First-principles data

compound  symmetry  system  method  remark  result
hcp Ru(0001) under a thin melt-quenched SiO2 layer  -  layer of 38 atoms per nm², mean of 2 samples, 101 Å² surface cell  LAK + Boltzmann transport  the same calculation in r2SCAN missed its lab check; a learned potential made the layer  diffuseness 1 - p of electron scattering (share of drift momentum lost, 0 if specular) 0.496; added resistivity times thickness per surface of a thick film 3.56 μΩ cm nm
beta-Si$_3$N$_4$  P6$_3$/m  C$_\text{N}$-Si$_\text{N}$, charge 0, on the N site with 3 Si at 1.73 Å, atom: C with 4 Si at 1.86 to 1.93 Å, part of the defect  PBEsol ΔSCF on r2SCAN geometries  such values missed their lab check  core-level C 1s binding-energy shift (relative to C on Si's site at charge 0) -6.31 eV
Rh$_2$CaP$_2$  I4/mmm  r2SCAN structure  HSE  -  product ρλ of resistivity and mean free path (constant mean free path, along a) 28.2 ×10⁻¹⁶ Ω m²; product ρλ of resistivity and mean free path (constant mean free path, along c) 17.6 ×10⁻¹⁶ Ω m²; product ρλ of resistivity and mean free path (constant mean free path, from the conductivity's mean over directions) 23.5 ×10⁻¹⁶ Ω m²
free-standing ZrO$_2$ slab (parent phase: antipolar orthorhombic Pbca, orientation: (100), cation layers: 6)  -  indexed on a 10.1 × 5.3 × 5.1 Å cell, with 2 H2O taken up on each face per 27 Å² cell  HSE06 on r2SCAN+rVV10 geometries  not checked against measurements; sensitive to the arrangement of H  magnitude of the difference between its faces' vacuum levels 0.00 eV; change in ionisation energy from the bare film (from the bulk band edge, mean of both faces) -0.41 eV
amorphous In-Ga-Zn oxide (In:Ga:Zn = 1:1:4)  -  O atom (neighbours Ga at 1.87 Å (which has 3 O), Zn at 1.98 Å (4 O), In at 2.28 Å (5 O), In at 2.57 Å (6 O); 2.77 Å from the defect) at an O vacancy holding two H (charge 0; as two H on metals; the missing O was bonded to 2 Ga and 1 Zn; nearest metals Zn at 1.9 Å, Ga at 1.9 Å, Ga at 2.1 Å, Ga at 3.0 Å and Ga at 3.1 Å)  r2SCAN ΔSCF  not checked against measurements; a learned potential made the glass; includes a lasting rearrangement of the glass  core-level O 1s binding-energy shift (relative to its element's mean in the defect-free film) -0.14 eV
HfZrO4  Pc  vacancy of Zr, net spin 1 μB at charge -3 and 0 μB at charge -4, in a metastable form at charge -4  r²SCAN  one charge is never the lowest (negative U); such energies were too low in their lab check  vertical emission energy if radiative (electron capture at charge -3) 1.85 eV; vertical photoionization energy (electron release from charge -4) 4.21 eV
amorphous oxide of In and Ga in the atomic ratio 3:1  -  O atom (bonded to 3 In and 1 Ga at 1.85 to 2.30 Å), defect-free, quenched sample 4  r2SCAN with semicore states  such values missed their lab check; a learned potential made the glass  quadrupole coupling C_Q of ¹⁷O 2.37 MHz
oxidation by H$_2$O$_2$(aq) combined with H$_3$O⁺ of the gallium-arsenic bond in the Ga(OH)$_2$(H$_2$O)-AsH$_2$ cluster used to model GaAs  -  3 further explicit waters, etchant at 1 mol/L, its parts already together, multistep oxidation  ωB97M-V/SMD//B3LYP-D4  this method missed its lab check; includes the metal's uptake of water; the metal may hold too few waters  Gibbs energy of the reactant complex relative to the separated reactants (25 °C) -35.2 kJ/mol; Gibbs energy of the first intermediate relative to the separated reactants (with the bond whole and no new group other than water on the metal after the oxidant has split, 25 °C) -271.7 kJ/mol; Gibbs energy of the second intermediate relative to the separated reactants (with the bond whole and no new group other than water on the metal after the oxidant has split, 25 °C) -312.9 kJ/mol; Gibbs energy of the third transition state relative to the separated reactants (Ga-As breaks, 25 °C) -290.3 kJ/mol; Gibbs energy of the product complex relative to the separated reactants (25 °C) -350.5 kJ/mol
zinc-blende GaP  F-43m  interstitial Si, with the pure elements as reservoirs  rev-vdW-DF2 with HSE06 band edges  a lower state may be missing; the guest may have taken a host atom's site; not checked against measurements  formation energy with Fermi level in mid gap 4.31 eV; most stable charge with Fermi level in mid gap 0.00 e
gas-phase reaction ZnMe(OiPr) → Zn(OiPr) + Me  -  -  PBE0-D3(BJ)  -  Zn-C distance to the leaving ligand in the reactant 1.905 Å; total Wiberg-Mayer bond order to the leaving ligand 0.67; relaxed force constant of the bond that breaks 244 N/m; Bader charge on the leaving ligand in the reactant -0.34 e; electronic dissociation energy to unrelaxed fragments 355 kJ/mol
nonpolar o-phase (Pbcn) HfO$_2$ (011) film with 7 layers of metal ions and vacuum on both sides  -  indexed on a 4.9 × 5.7 × 5.2 Å cell, bare  r2SCAN+rVV10  not checked against measurements; the k-mesh can miss a band edge  electron affinity (from the bulk band edge, mean of both faces) 2.59 eV
gas-phase dissociation InH2(iPr) → InH2 + iPr  -  -  B2GP-PLYP-D3(BJ)//ωB97X-D3(BJ)  not checked against measurements  bond dissociation energy at 0 K 2.30 eV
amorphous InGaZnO4 (cooled at 270 K/ps)  -  O atom (bonded to 2 Ga and 2 Zn at 1.88 to 2.43 Å), defect-free, quenched sample 4  r²SCAN  such values missed their lab check; a learned potential made the glass  quadrupole coupling C_Q of ¹⁷O 4.57 MHz; field-gradient asymmetry η 0.82
gas-phase dissociation AlMe2(OH2) → AlMe2 + H2O  -  -  r2SCAN-D4//ωB97X-D3(BJ)  not checked against measurements  bond dissociation energy at 0 K 0.56 eV
gaseous CCl3O  -  name: trichloromethoxy radical  B2GP-PLYP-D3(BJ)//ωB97X-D3(BJ)  not checked against measurements  vertical ionization energy 11.52 eV; adiabatic ionization energy (the cation is in loosely held pieces) 8.09 eV; vertical electron affinity 3.80 eV; anion vertical detachment energy 5.68 eV
TaN  P$\bar{6}$2m  neutral V$_\text{Ta}$, rich limits set by the pure elements or spontaneous vacancies, ignoring other compounds  RPBE on r2SCAN geometries  not checked against measurements  formation energy (Ta-rich) 2.15 eV; formation energy (N-rich) 0.19 eV